DFT-PBEsol run on Ag3Al5 in P4/mmm, +1% biaxial strain in the (001) plane finished: density of states N(E) averaged over approximately EF ± 0.2 eV = 0.343 states/eV per atom, energy relative to the unstrained structure = 1.826 meV atom⁻¹, avg. in-plane stress (+ = tension) = 1.728 GPa